Simulation summary

crystal	symmetry	system	functional	remark	result
GaVC2	#186	-	GGA-PBEsol	-	volume 12.2 Å³ per atom
CsRb6Na5O12	#25	-	r²SCAN	-	volume 18.8 Å³ per atom
HfZr4C2N3	#8	neutral V_Zr (site 3 of 4), cell size N_atoms = 30	GGA-PBE	-	mean density of states in a window of roughly ±0.4 eV centred on E_F 0.214 states/eV per atom
Ag3Cu5O4	#10	neutral V_Ag (site 2 of 3), pure-element reservoirs, 24-atom supercell	PBE+D3	doubtful: it includes the strain energy of another functional's geometry	E_f 1.20 eV
InGaSeTe	#160	2D slab, 1-layer-thick film	HSE	doubtful	valence band maximum below the vacuum level 5.31 eV
IrCo2NiAl4	#25	neutral Co_Ni, cell size N_atoms = 32	GGA-PBEsol	-	mean density of states in a window of roughly ±0.4 eV centred on E_F 0.466 states/eV per atom; spin polarisation in the vicinity of the Fermi level 8.15 %; highest spin moment of any atom 0.348 Bohr magnetons
TiTaAlC	#164	neutral V_Ta, cell size N_atoms = 32	DFT-LDA	-	mean density of states in a window of roughly ±0.4 eV centred on E_F 0.386 states/eV per atom
In5GaSb6	#8	-	r²SCAN	-	average distance from Sb to its 4 nearest neighbors 2.811 Å